According to PBE0, CdMnSe$_{2}$ (space group Pm, no. 6) (+3% (100) biaxial strain, out-of-plane dimension fixed) has a calculated band gap of 2.69 eV.
At the HSE06@PBE level, InGa$_{3}$Al$_{2}$P$_{6}$ (space group Pm, no. 6) (under uniaxial strain of +1.5% in the [010] direction) shows a calculated band gap of 2.23 eV.
At the DFT-LDA level, ordered Hf$_{0.25}$Zr$_{0.5}$Ti$_{0.25}$O$_{2}$ (space group Pmm2, no. 25) (remark: doubtful) shows a mean electron mass of 2.84 electron masses.
At the DFT (PBE) level, Zn$_{3}$Ga (space group Immm, no. 71) ((001) biaxial strain, ε = +1%) shows a lattice constant a of 2.636 Å, a lattice constant b of 5.034 Å, a lattice constant c of 10.06 Å, a density of 6.613 g/cm³, a mean distance to the nearest neighbour of 2.636 Å and a shortest distance from Ga to its first shell of neighbours of 2.636 Å.
At the BLYP level, half-Heusler YPdBi (space group F-43m) shows a bulk modulus of 72 GPa.
At the DFT (PBE) level, ordered SnGe$_{0.5}$Si$_{1.5}$N$_{4}$ (space group C2, no. 5) ((001) biaxial strain, ε = -1.6%) (remark: doubtful) shows a hole mass (harmonic mean over directions) of 1.427 m_e.
At the DFT (PBE) level, GeS2 (space group Pa-3) (on the lattice of SnS2) shows a density of states within about 0.4 eV of the Fermi level of 0.739 states/eV per atom.
At the DFT (PBE) level, B3PAsSb (space group P3m1) (remark: without LO-TO splitting) shows a top optical phonon of 761 cm⁻¹.
At the DFT-LDA level, HfSiO$_{4}$ (space group Cmmm, no. 65) shows a hole mass (harmonic mean over directions) of 1.638 m_e.
According to DFT (PBE), cubic SrF2 (space group Fm-3m) (-1.6% biaxial strain in the (110) plane) has a mean electron mass of 0.51 electron masses.
At the DFT (PBEsol) level, TaNbO$_{5}$ (space group Pmn2$_{1}$, no. 31) shows a volume of 13.8 Å³ per atom.
According to PET-OMat-S (machine-learned potential), HfTa$_{3}$NbC$_{5}$ (space group Imm2, no. 44) ((001) biaxial strain, ε = -1.5%) has a volume of 11.3 Å³ per atom.
According to SevenNet-l3i5 (machine-learned potential), NaAuSe (space group Cmme, no. 67) has a volume of 33.5 Å³ per atom.
According to MACE-MPA-0 (machine-learned potential), SnGe$_{4}$Si (space group P3m1, no. 156) (remark: without LO-TO splitting) has a top optical phonon of 346 cm⁻¹.
According to vdW-DF-cx, MgZnSe2 (space group P3m1) (+1.6% biaxial strain in the (0001) plane) has an energy relative to the unstrained cell of 3.771 meV/atom and a mean in-plane stress, positive in tension of 1.363 GPa.
According to HSE06@PBE, a two-dimensional (2D) nanosheet of SnSe has an electron affinity of 3.31 eV.